Calculated properties

## gas-phase dissociative ionization e⁻ + VEtCl3 → VEtCl2 + Cl⁺ + 2 e⁻
PBE0-D3(BJ)//ωB97X-D3(BJ) results
remark: not checked against measurements
thermochemical threshold energy at 0 K: 16.30 eV

## a-InGaZnO4 (cooling rate 3 K/ps), O atom (bonded to 1 Ga and 3 Zn; 3.24 Å from the defect) at an O vacancy (charge +2; the missing O was bonded to 2 Ga and 1 Zn; nearest metals Ga at 1.9 Å, Zn at 1.9 Å, Ga at 2.0 Å, Zn at 3.2 Å and Zn at 3.3 Å)
LAK on r2SCAN geometries results
remark: such values missed their lab check; a learned potential made the glass
quadrupole coupling C_Q of ¹⁷O: -3.47 MHz

## electron-impact ion-pair formation from gas-phase Ru(C2H4)(CO)4 producing Ru(CO)4⁻ and C2H4⁺
B2GP-PLYP-D3(BJ)//ωB97X-D3(BJ) results
remark: not checked against measurements
thermochemical threshold energy at 0 K: 9.57 eV

## HfF4(100), reaction HfH2* + F* + SiH4(g) → HfH3* + SiH3F(g) at a top Hf atom (originally bonded to 6 F), 1.52 nm² cell
HSE06-D3(BJ)//r2SCAN+rVV10 results
remark: not checked against measurements
reaction energy of the ligand's uptake: 0.97 eV

## a free-standing (011) film of 8 cation layers cut from polar orthorhombic (Pca21) ZrO2, polar axis c, with 1 × (O replaced by NH) on each face per 38 Å² cell, faces named by its polarization as cut
r2SCAN+rVV10 results
remark: not checked against measurements; the film left that phase as it relaxed, and what it became depends on the search
mean bond length of NH bound to 3 cations (at the polarization's negative face): 2.27 Å
mean Bader charge of NH bound to 3 cations (at the polarization's negative face): -1.20 e
mean bond length of O bound to 3 cations (at the polarization's negative face): 2.15 Å
mean Bader charge of O bound to 3 cations (at the polarization's negative face): -1.32 e

## diamond cubic Si, defect pair of a substitutional boron dopant and carbon at an interstitial site, lowest-energy structure taken separately for each charge
DFT-HSE06 results
lowest principal value of the elastic dipole (positive if it expands the crystal) (charge -1, Fermi level at the valence band top): -9.8 eV
middle principal value of the elastic dipole (positive if it expands the crystal) (charge -1, Fermi level at the valence band top): -5.4 eV
highest principal value of the elastic dipole (positive if it expands the crystal) (charge -1, Fermi level at the valence band top): 8.1 eV

## wurtzite ZnO with Mg on 33.3% of the cation sites, stress-free, one quasi-random Zn32Mg16O48 cell, uniform polarization reversal through the layered hexagonal structure
DFT-PBEsol results
spontaneous polarization (half the charge switched along c): 82.6 μC/cm²

## H2* dissociation to 2 H* on the Ru(10-15) surface covered with 2.4 EtCp per nm², surface cell area 1.69 nm²
rev-vdW-DF2 results
remark: this method missed its lab check on clean surfaces' barriers
reverse activation barrier from the separately adsorbed products: 0.81 eV
energy of the transition state relative to the gas-phase reactant: -0.23 eV

## amorphous indium-gallium oxide (1:1 In:Ga), In atom (bonded to 6 O at 2.07 to 2.22 Å), pristine, quenched model 3
r2SCAN with semicore states results
remark: such values missed their lab check, which had only other elements; a learned potential made the glass
quadrupole coupling C_Q of ¹¹⁵In: 173 MHz

## one additional C atom incorporated in an amorphous TaN matrix, in one cell, at the most stable site, with nearby atoms Ta 2.15, Ta 2.17, Ta 2.18, Ta 2.20, Ta 2.22, Ta 2.35 Å away
DFT-r2SCAN results
remark: a learned potential made the glass
vibrational frequency of C in the fixed host (lowest of three modes): 576 cm⁻¹
vibrational frequency of C in the fixed host (middle of three modes): 650 cm⁻¹
vibrational frequency of C in the fixed host (highest of three modes): 719 cm⁻¹

## HfZrO4 (space group Pc), nitrogen at an interstitial site, defect with net charge +1 in the polar orthorhombic polymorph, (001) planes occupied alternately by hafnium and zirconium
DFT-r2SCAN results
remark: such values missed their lab check
initial-state O 1s binding-energy shift from the perfect crystal (one atom 3.3 Å from the defect's centre): -0.01 eV
initial-state O 1s binding-energy shift from the perfect crystal (one atom 3.4 Å from the defect's centre): 0.24 eV
initial-state O 1s binding-energy shift from the perfect crystal (mean over 2 atoms 3.8 Å from the defect's centre): 0.34 eV
initial-state O 1s binding-energy shift from the perfect crystal (one atom 3.9 Å from the defect's centre): 0.37 eV
initial-state O 1s binding-energy shift from the perfect crystal (one atom 4.3 Å from the defect's centre): 0.31 eV
initial-state O 1s binding-energy shift from the perfect crystal (one atom 5.3 Å from the defect's centre): 0.36 eV

## TiO2:Ge (rutile, 7 Ge_Ti in 8 f.u.), one quasi-random cell, stress-free, space group Immm, the ideal rutile cell's axes a ≤ b
r2SCAN+rVV10 results
remark: not checked against measurements
lattice constant a: 4.428 Å
lattice constant b: 4.428 Å
lattice constant c: 2.887 Å
volume per formula unit: 28.30 Å³
largest deviation of a cell angle from 90°: 0.2 degrees

## lone Pd adatom on a suspended 1T-PtSe2 sheet, one layer thick, with a single Pt vacancy
rev-vdW-DF2 on r2SCAN+rVV10 geometries results
remark: not checked against measurements; may not be converged; a much deeper state that heals the lattice may be missing; the highest hop lies on one face, not in the crossing
barrier to pass through the sheet from its deepest site: 2.01 eV

## amorphous gallium-zinc oxide (1:5 Ga:Zn), Zn atom (neighbours O at 1.99, 2.01, 2.02 and 2.02 Å; H at 1.83 Å; nearest metal Ga at 2.94 Å; 1.83 Å from the defect) at interstitial H (charge 0; as H on metal; nearest metals Zn at 1.7 Å, Zn at 1.8 Å, Zn at 3.0 Å, Zn at 3.1 Å and Zn at 3.3 Å)
LAK on r2SCAN geometries results
remark: a learned potential made the glass; the isotropic part lacks core polarization; this form is never the stable one in HSE06
isotropic ⁶⁷Zn hyperfine coupling: -36.7 MHz
principal ⁶⁷Zn hyperfine value (smallest in size): -24.9 MHz
principal ⁶⁷Zn hyperfine value (middle in size): -35.2 MHz
principal ⁶⁷Zn hyperfine value (largest in size): -50.0 MHz

## tetragonal SnO2 (P42/mnm) with 6.25% of the Sn atoms replaced by Sb (1.7×10²¹ cm⁻³), periodically repeated neutral dopants, lattice constants fixed at the undoped r2SCAN values, no SOC
LAK on r2SCAN geometries results
remark: the same calculation in HSE06 missed its lab check
calculated change in the band gap on doping (between the host-like band edges): -0.202 eV

## HfO2 (space group Pca21), S on O's site, on the 4a site with 3 Hf + 1 O neighbours at a mean 2.21 Å
G0W0@r2SCAN + r2SCAN relaxation energies results
remark: the host's gap may be too narrow; the carriers probably lie mostly on the host's atoms; not converged with the cell's size; not checked against measurements
transition level above valence band (+2/0): 1.97 eV